Simulation summary

gaseous MoO2Cl2(thf), name: dichlorodioxo(tetrahydrofuran)molybdenum by G0W0@ωB97X-D3(BJ)//ωB97X-D3(BJ) (remark: not checked against measurements) -> ionisation energy of occupied level 1, counted from the highest, degenerate levels grouped 11.1 eV, ionisation energy of occupied level 2, counted from the highest, degenerate levels grouped 11.4 eV, ionisation energy of occupied level 3, counted from the highest, degenerate levels grouped 11.4 eV, ionisation energy of occupied level 4, counted from the highest, degenerate levels grouped 11.6 eV, ionisation energy of occupied level 5, counted from the highest, degenerate levels grouped 11.8 eV, ionisation energy of occupied level 6, counted from the highest, degenerate levels grouped 12.4 eV
β2 phase of the otherwise clean GaAs(001)-(2×4) surface, reaction In(CH3)2* → InCH3* + CH3* (decomposition of an adsorbed fragment; the group's CH3 moves to a surface As atom that is bonded to its site, and its In atom bonds to a surface As atom that is two bonds from its site) at a threefold atom at the trench's edge and the dimer atom that it bears (Ga-CH3 and As-In(CH3)2), 2.55 nm² cell by r2SCAN+rVV10 (remark: this method missed its lab check on barriers; other bonds change too; the saddle covers only part of the step; the surface rearranged as it relaxed) -> E$_{a}$ 2.26 eV
O interstitial at SiO$_{2}$/4H-SiC interfaces on the two polar faces, 0.6 Å into the amorphous SiO2 from interface 2, the C face, (000-1), of 4H-SiC against SiO2, bonded to 1 C + 2 Si at charge +2, bonded to 2 Si at charge -2 by HSE06 (remark: one site in one model; this method missed its lab check) -> A$_{iso}$(C$\bar{1}$3) at the site of maximum spin density, q = +1 -0.5 MHz
amorphous In-Ga-Zn-O (In:Ga:Zn = 2:1:3), In atom (bonded to 6 O at 2.03 to 2.45 Å), defect-free, quenched sample 4 by LAK on r2SCAN geometries (remark: such values missed their lab check, which had only other elements; a learned potential made the glass) -> ¹¹⁵In quadrupole coupling C_Q (eQV_zz/h) -331 MHz
interstitial H near the interface of pseudomorphic Al0.5Ga0.5N on GaN(0001), 0.1 Å into the Al0.5Ga0.5N from interface 2, the N face, (000-1), of GaN against Al0.5Ga0.5N, bonded to 1 Ga + 1 N at charge +1, bonded to 2 Al + 1 Ga at charge -1 by HSE06 (remark: one site in one model; a metastable level; this method missed its lab check) -> position of the vertical 0 → -1 level above the top of the valence band of GaN 2.99 eV, E$_{relax}$ after vertical transition (0 → -1) 1.22 eV, position of the vertical -1 → 0 level above the top of the valence band of GaN 0.73 eV, E$_{relax}$ after vertical transition (-1 → 0) 1.04 eV, ΔQ = (Σ m$_{i}$ ΔR_i²)^½ between charge states 0 and -1 1.8 amu^½ Å
a-SiO$_{2}$, surface OH number density = 4.1 per nm², etch step (*O)SiF3 + HF(g) + NH3(g) → *OH + NH3(g) + SiF4(g) (HF breaking the last Si-O back bond, with NH3 as the proton's relay; once the site has reacted with 2 HF), at a site where one Si atom starts bonded to F at 1.57, F at 1.57, F at 1.57, O at 1.59 Å, 1.45 nm² cell by ωB97M-V//r2SCAN+rVV10 (remark: r2SCAN+rVV10 missed its lab check on barriers; a higher saddle may lie on the way; a lower path may exist; one patch of a glass that a learned potential made; one site of one small amorphous model; the saddle covers only a later part of the step; the saddle covers only part of the step; the saddle may be that of another motion; the surface is metastable, as it has a lower form) -> reverse activation energy from the adsorbed products 0.15 eV
monoclinic YAl$_{3}$N$_{4}$ in Cm, Sc substituting for Y, an ordered alloy by r²SCAN (remark: this charge state isn't settled) -> shortest Sc–N bond length, q = +1 2.01 Å, off-center displacement of Sc (charge state +1) 0.04 Å
(001)Si/Si$_{2}$N$_{2}$O structure, Si atom (bonded to 4 N at 1.70 to 1.84 Å; 1.9 Å from the defect's centre; 3.6 Å into the amorphous Si2N2O from the other interface) at an N vacancy (charge +1; 4.6 Å into the amorphous Si2N2O from the interface) in a stack by r2SCAN ΔSCF on HSE06 geometries (remark: atoms' shifts narrowly missed their lab check; one small model of the interface; the frozen core made Si's shifts 12% too large in test molecules) -> Si 2p chemical shift relative to the same atom in the absence of the defect 0.38 eV
GaN, layered hexagonal, buckling suppressed by constraint, cation-site dopants Mg (12.5%) and W (4.17%), stress-free, one quasi-random Ga40Mg6W2N48 cell by r2SCAN+rVV10 -> effective CN of Ga 3.7, mean Ga bond length 1.956 Å, effective CN of Mg 4.1, mean Mg bond length 2.074 Å, effective CN of W 4.0, mean W bond length 1.908 Å
cristobalite-like GeSe$_{2}$ in I$\bar{4}$2d, Nb substituting for Ge by DD-RSH-CAM -> shortest Nb–Se bond length, q = +1 2.40 Å, off-center displacement of Nb (charge state +1) 0.03 Å, shortest Nb–Se bond length, q = 0 2.43 Å, off-center displacement of Nb (charge state 0) 0.01 Å, shortest Nb–Se bond length, q = -2 2.47 Å, off-center displacement of Nb (charge state -2) 0.34 Å
amorphous Ta2O5 with 4.7 OH per nm², C atom (in C8H20N2OTa; bonded to 3 H and C; C-C 1.52 Å) of the adsorbed product of the step O-Ta(NtBu)(NEt2)2* + H2O → O-Ta(NtBu)(NEt2)(OH)* + HNEt2 (earlier: Ta(NtBu)(NEt2)3 binds at O-H and loses NEt2 as HNEt2), coverage 0.79 per nm² by r2SCAN ΔSCF on r2SCAN+rVV10 geometries (remark: not checked against measurements; one small patch, and a learned potential made the glass; the surface is metastable, as it has a lower form; the product may have lower forms) -> core-level C 1s binding-energy shift (relative to C bonded to 3 H and C in gaseous Ta(NtBu)(NEt2)3, C-C 1.53 Å) 0.03 eV, initial-state part of the C 1s shift (relative to C bonded to 3 H and C in gaseous Ta(NtBu)(NEt2)3, C-C 1.53 Å) 0.78 eV, final-state (screening) part of the C 1s shift (relative to C bonded to 3 H and C in gaseous Ta(NtBu)(NEt2)3, C-C 1.53 Å) -0.75 eV
a-In-Ga-O (cation ratio In:Ga = 2:1), O atom (of those within 4 Å) whose 1s level changes most at an O vacancy (charge 0) by r2SCAN with half a core hole (remark: such values missed their lab check; a learned potential made the glass; some sites may ionize in a larger cell; some sites aren't minima in HSE06; some sites include a lasting rearrangement of the glass) -> O K-edge XANES onset energy shift with respect to the same atom in the defect-free host, 29-site average -0.30 eV, lowest value over 29 sites of the oxygen K-edge X-ray absorption onset shift, referenced to the same atom without the defect -0.89 eV, defect-induced shift of the O K-edge XAS onset for the same atom (highest of 29 sites) 0.53 eV, 1σ width of the distribution of O K-edge absorption onset shifts over 29 sites 0.40 eV, mean shift of the O K-edge absorption onset for the 4 sites coordinated by 2 In and 1 Ga, relative to the same atom in the defect-free structure -0.58 eV, mean shift of the O K-edge absorption onset for the 6 sites coordinated by 2 In and 2 Ga, relative to the same atom in the defect-free structure -0.21 eV